1. grain-boundary diffusion of Mn in the fcc Cu Σ5 (001) twist boundary: GGA-PBEsol (remark: the same calculation in r2SCAN missed its lab check) substitutional manganese energy relative to the most stable manganese state there 0.00 eV, relative energy of the substitutional Mn–vacancy pair on Cu sites, referenced to the most stable Mn state there 0.64 eV